DFT results

At the harmonic transition-state theory on rev-vdW-DF2 level, the reaction tmeda* → CH3N(CH3)CH2CHN(CH3)CH3* + H* on Si-terminated NiSi2(111) (tmeda: tetramethylethylenediamine) (remark: this method missed its lab check on barriers; the barrier may be too low, as DFT didn't follow the whole path) shows a log10 of the forward rate constant in s⁻¹ (200 °C) of -0.2, a log10 of the forward rate constant in s⁻¹ (300 °C) of 2.5, a log10 of the forward rate constant in s⁻¹ (400 °C) of 4.3, a log10 of the backward rate constant in s⁻¹ (300 °C, per site at unit coverages) of 2.8 and a log10 of the reaction probability per collision from the gas (300 °C) of -4.2.
According to PBE0-D3(BJ)/SMD//B3LYP-D4 with 12 explicit outer waters, the aqueous equilibrium [Zn(C6H5O7)(H2O)3]⁻ ⇌ [Zn(C6H5O7)(OH)(H2O)]²⁻ + H2O + H⁺ (ligand, in any protonation state: citrate) (remark: the same calculation in ωB97M-V/SMD missed its lab check; the method's mean absolute error on like measurements is 2.2 log units) has a pKa at 25 °C of 11.5.
At the HSE06 ΔSCF on r²SCAN+rVV10 geometries level, a surface Al atom (bonded to F and 4 O, and to Cl of the adsorbate; 1.7 Å below the adsorbate-free surface's top heavy atom) beside intact adsorbed AlCl3 on amorphous Al₂O₃ with 7.2 F atoms/nm² (at a coverage of 0.90/nm²) (remark: its lab check passed, but had no case like this; one small patch, and a learned potential made the glass; the surface is metastable, as it has a lower form; a bond of the surface opens) shows a core-level Al 2p3/2 binding-energy shift (relative to the substrate's own line) of 0.61 eV.
According to r²SCAN ΔSCF, an O atom (neighbours Ga at 1.85 Å (which has 4 O), Ga at 1.99 Å (5 O), In at 2.24 Å (6 O), In at 2.47 Å (6 O); 2.54 Å from the defect) at an O vacancy (charge +2; the missing O was bonded to 1 In and 2 Ga; nearest metals Ga at 2.1 Å, In at 2.4 Å, Ga at 2.5 Å, Ga at 3.2 Å and Ga at 3.4 Å) in amorphous 1:2:1 indium-gallium-zinc oxide (remark: not checked against measurements; a learned potential made the glass; without the cell's charged background, about 0.2 eV higher per unit of positive charge) has a core-level O 1s binding-energy shift (relative to its element's mean in the defect-free film) of 0.60 eV.
According to r²SCAN+rVV10, the reaction Si(OH)(OtBu)3 → Si(OtBu)3* + OH* (Si(OH)(OtBu)3 = tris(tert-butoxy)(hydroxy)silane) on bare Ru(0001) (1.01 nm² cell) (remark: this method missed its lab check on barriers; a lower path may exist; crowded by its periodic images) has an activation barrier (from the adsorbed state) of 0.84 eV and a transition-state energy (relative to the separated reactants) of -0.93 eV.
According to LAK on r²SCAN geometries, an O atom (bonded to 3 In and 1 Zn; 3.89 Å from the defect) at interstitial H (charge -1; as a hydroxyl; nearest metals In at 2.5 Å, Zn at 2.6 Å, In at 2.7 Å, In at 2.9 Å and In at 2.9 Å) in amorphous In-Zn mixed oxide with a molar In-to-Zn ratio of 2:1 (remark: such values missed their lab check; a learned potential made the glass; it may ionize in a larger cell; metals trap two of the electrons, and in HSE06 such forms are almost never as stable as charge +1; includes a lasting rearrangement of the glass) has a quadrupole coupling C_Q of ¹⁷O of 3.14 MHz.
At the r²SCAN+rVV10 level, the reaction B-C + HF → B-F + H-C of one molecule with one B-C bond in amorphous SiBCN with 8% H (modelled as Si28B24N54C8H10) (at one 1.55 Å bond picked for a low transition state, with the attacked B bonded to 2 N and 1 C, and the leaving C to 3 B and 1 Si at angles of 93°, 99° and 105° to the bond, at the transition state) (remark: the glass is a bond-switching model) shows an imaginary wavenumber with the rest of the glass held still of 913 cm-1, a distance from the attacked B to the leaving C of 1.68 Å, a distance from the attacked B to the molecule's F of 1.77 Å, a distance from the molecule's F to the transferred H of 1.28 Å and a distance from the leaving C to the transferred H of 1.35 Å.
At the r²SCAN+rVV10 level, the reaction Ga-O + H2 → Ga-H + H-O of one molecule with one Ga-O bond in InGaZnO₄ in the amorphous state (attack on Ga in one GaO5 unit, breaking a representative 2.01 Å bond to O with 2 Ga and 2 Zn neighbors at 89°, 106° and 126° to that bond) (remark: a learned potential made the glass; other bonds change too; reducing the cations instead may be far more favourable) shows a zero-point correction to the transition-state energy (relative to the free gas and the empty glass) of 0.17 eV and a zero-point correction to the reaction energy (from the free gas and the empty glass) of 0.25 eV.